Simulation summary

Within r2SCAN+rVV10, a film of P-62m Pt<sub>2</sub>Ge (10-10) on Fm-3m ThGe (100) is found to have a work of interfacial separation of 3.05 J/m^2, a minimum interfacial distance of 2.43 Å and a ΔΦ (Pt<sub>2</sub>Ge relative to ThGe) of 1.36 eV.
Within r2SCAN with HSE06 band edges, the TiSi<sub>2</sub>/AlAs (001) interface (remark: this method failed a lab check: a barrier's change between two contacts on one III–V crystal; this method failed a lab check: a barrier's change between two nitrides or other such compounds on Si or Ge) is found to have a Schottky barrier height for electrons of 0.762 eV and a Schottky barrier height for holes of 1.23 eV.
Within r2SCAN meta-GGA, BaMg5Bi4 in P-3m1 is found to have a shear modulus G of 17 GPa and an elastic modulus of 44 GPa.
Within r2SCAN+rVV10, P63/mmc WB2(10-12) on Fm-3m TaN(100) is found to have a work of interfacial separation of 3.64 J/m^2, a minimum interfacial distance of 2.15 Å and a ΔΦ (WB<sub>2</sub> relative to TaN) of 1.65 eV.
Fm-3m MgSe(100) on Fm-3m PbSe(100) was studied in r2SCAN+rVV10 with HSE06 band edges, where its VBO (MgSe − PbSe) equals -1.09 eV and its CBO (MgSe − PbSe) equals 1.14 eV.
a PtSTe/ZrNCl van der Waals heterostructure was studied in r2SCAN+rVV10 with HSE06 band edges (remark: unreliable, as it has next to no gap; this method failed a lab check: barrier for holes), where its VBO (ZrNCl − PtSTe) equals -2.32 eV.
Within r2SCAN+rVV10, CPbZr<sub>2</sub> MAX phase is found to have a work of adhesion to Zn(0001) (r2SCAN+rVV10) of 3.00 J/m^2 and an adhesion-to-cohesion ratio for contact with zinc (0001) at the r²SCAN-rVV10 level of 2.521.
Within r2SCAN+rVV10 with HSE06 band edges, P4<sub>2</sub>/mmc PtS (101) deposited on Fm-3m CaF<sub>2</sub> (111) is found to have a VBO (PtS − CaF<sub>2</sub>) of 4.48 eV and a CBO (PtS − CaF<sub>2</sub>) of -3.44 eV.
Within r2SCAN+rVV10, a film of I4<sub>1</sub>/amd Mo<sub>2</sub>N (101) on F-43m BN (110) is found to have a minimum interfacial distance of 1.99 Å and an interface dipole potential of -0.915 eV.
Within r2SCAN+rVV10, Pnma AlO2H(100) on P-4m2 CdZnTe2(001) [zincblende (100)] is found to have a work of interfacial separation of 0.471 J/m^2, a minimum interfacial distance of 2.11 Å and an interface dipole potential of -0.925 eV.
Within HSE06 with spin–orbit coupling, InAs/In0.8125Al0.1875As0.25P0.75 on InP(001) is found to have a CBO (In<sub>0.8125</sub>Al<sub>0.1875</sub>As<sub>0.25</sub>P<sub>0.75</sub> − InAs) of 0.602 eV, a VBO (InAs − In<sub>0.8125</sub>Al<sub>0.1875</sub>As<sub>0.25</sub>P<sub>0.75</sub>) of 0.543 eV, a calculated band gap E<sub>g</sub> of InAs of 0.319 eV and a calculated band gap E<sub>g</sub> of In<sub>0.8125</sub>Al<sub>0.1875</sub>As<sub>0.25</sub>P<sub>0.75</sub> of 1.46 eV.
Within r2SCAN+rVV10, a film of Fm-3m Al (110) on Fm-3m ZrO<sub>2</sub> (110), coincidence cell 3 (remark: this method failed a lab check: work of separation) is found to have a work of interfacial separation of 1.38 J/m^2.